Simulation summary

HSE06 predicts that interstitial Pt in α-quartz SiO2 [P3221] (charge +1, spin 1/2, about C2 symmetry, nucleus: Si with 4 O at 1.59 to 1.67 Å, 2.78 Å from the atom with the most spin, mean of 2 alike) has a net spin on the atom (in its Voronoi cell) of -0.001 electrons and a net p spin on the atom (in its PAW sphere) of -0.001 electrons.
TASK on r2SCAN geometries predicts that InAs (F-43m) with Sn on 3.12% of the In sites (5.6×10²⁰ cm⁻³) (periodic array of neutral dopants, at the undoped r2SCAN+rVV10 lattice, no spin-orbit coupling) (remark: the same calculation in HSE06 missed its lab check; the sampled k-points may miss some valleys) has a rise of the absorption edge (undoped host with as many electrons in jellium) of 1.363 eV, an optical effective mass (undoped host with as many electrons in jellium) of 0.261 m_e and a unscreened plasma energy (undoped host with as many electrons in jellium) of 1.71 eV.
r²SCAN predicts that an O atom (bonded to 1 In, 1 Ga and 2 Zn; 2.77 Å from the defect) at an O vacancy (charge 0; the missing O was bonded to 1 In and 2 Zn; nearest metals Zn at 1.4 Å, In at 1.7 Å, Zn at 1.8 Å, In at 3.2 Å and Zn at 3.5 Å) in amorphous phase of InGaZnO$_{4}$ (270 K/ps quench) (remark: such values missed their lab check; a learned potential made the glass; the structure isn't a minimum in HSE06) has a quadrupole coupling C_Q of ¹⁷O of 2.65 MHz and a field-gradient asymmetry η of 0.85.
HSE06 ΔSCF on r2SCAN+rVV10 geometries predicts that a surface O atom (bonded to 3 Al, and to Al of the adsorbate; 0.2 Å below the adsorbate-free surface's top heavy atom; one of 3 alike) beside intact adsorbed AlMe2(OiPr) on Al$_{2}$O$_{3}$(0001) (α phase, clean surface) (adsorbed at an areal density of 0.73/nm²) (remark: its lab check passed, but had no case like this; at best metastable, as a reacted form is lower) has a core-level O 1s binding energy (from the vacuum level of the adsorbate-free surface, calibrated to one measured line) of 536.13 eV and a core-level O 1s binding-energy shift (relative to the substrate's own line) of 0.89 eV.